DFT results

| formula | symmetry | method | longitudinal sound speed in the polycrystalline material [km s⁻¹] | isotropic aggregate V<sub>S</sub> [km s⁻¹] | Debye temperature from elastic constants [K] |
|---|---|---|---|---|---|
| orthorhombic CoFe<sub>3</sub>Ni<sub>2</sub> | Pmmm | DFT (PBEsol) | 5.965 | 3.133 | 472.4 |